## hexagonal RuRh in P$\bar{6}$m2
r2SCAN results
interband ε2 (3 eV): 30
interband ε2 (5 eV): 6.1

## cubic Ba$_{4}$Cu$_{3}$ScO$_{9}$ in Pm$\bar{3}$n
r2SCAN results
magnetic moment: 0.00 μB/atom